Y₆Al₂SiS₁₄ [P3] (temperature: 600 K) was studied in r²SCAN, where its lattice thermal conductivity equals 1.0 W/(m K), its isotopically pure lattice thermal conductivity equals 1.0 W/(m K), its lattice thermal conductivity in 100 nm grains equals 0.90 W/(m K), its lattice thermal diffusivity equals 0.54 mm²/s, its isochoric heat capacity equals 1.91 MJ/(m³ K) and its heat capacity weighted anharmonic linewidth percent of frequency equals 5.1. Within PBEsol + spin-orbit coupling, TaO [Pm3̄m] is found to have a plasma energy of 5.3 eV, a root mean square Fermi speed of 0.65 ×10⁶ m/s, a coupling weighted logarithmic mean phonon energy of 22 meV, a coupling weighted root mean square phonon energy of 30 meV, a lambda times mean square phonon energy of 430 meV² and a phonon energy below which half of lambda lies of 18 meV. Within PBEsol + spin-orbit coupling, ZrHg₃ [Pm3̄m] is found to have a superconducting temperature at other mu star (0.10) of 1.3 K and a superconducting temperature at other mu star (0.16) of 0.46 K. arsenopyrite FeAsS (temperature: 300 K) was studied in r²SCAN, where its lattice thermal conductivity within one 100 nm grain (a) equals 15 W/(m K), its lattice thermal conductivity within one 100 nm grain (b) equals 16 W/(m K) and its lattice thermal conductivity within one 100 nm grain (c) equals 15 W/(m K).